Computed values

PBEsol+DMFT run on barium lanthanum ruthenium oxide Ba2LaRuO6 [P-1] (remark: not the ground state) finished: largest persistent d-electron local moment in the paramagnet = 2.394 μB, largest instantaneous d-shell magnetic moment = 2.706 μB
r2SCAN run on Sr2Au3Ag [Cm], (010) surface, 4.7 Å film finished: E_vac − E_F = 3.89 eV
rVV10 run on Sr-Pt-Al compound SrPtAl6 [P4/mmm], neutral H interstitial (H_i), 32-atom cell finished: average DOS within approximately ±0.4 eV of the Fermi level = 0.282 states/eV per atom
r2SCAN+SOC run on Hf-Rh-Zn compound Hf4Rh3Zn [I4/mmm], (100)-oriented surface, 4.6 Å film finished: E_vac − E_F = 4.01 eV